DFT results

a C dangling bond (backed by three Si) near the interface of SiO2 on the polar faces of 4H-SiC (model 3), 0.9 Å into the 4H-SiC from interface 2, the C face, (000-1), of 4H-SiC against SiO2 / HISS (remark: one site in one model; shallow levels aren't counted) / favored charge state with the Fermi energy at the 4H-SiC VBM 0.00 e / stable defect charge in the n-type limit (E$_F$ = E$_{CBM}$) of 4H-SiC -1 e